Task: estimate the DFT (PBEsol) result for the GaHfPdRu (1 0 0) surface (space group I-4m2, tetragonal) (10.5 Å film).
Answer: E_vac − EF 4.27 eV

Q: What does OFR2 give for Au2Cu (space group I4/mmm, tetragonal)?
A: The D(E) averaged from about 0.4 eV below to about 0.4 eV above EF is 0.283 states/eV per atom.

Task: estimate the MS2 result for the Al3AsBP3 (1 0 0) surface (space group Pmm2, orthorhombic) (9.2 Å film).
Answer: valence band maximum below the vacuum level 5.39 eV

Q: What does r²SCAN+rVV10 give for a free-standing 2D crystal of PtSe2 (space group R-3m, rhombohedral) (3 layers)?
A: The mean NN distance is 2.508 Å, the vertical distance between the top and bottom atoms is 13.80 Å and the mean interlayer d-spacing is 5.580 Å.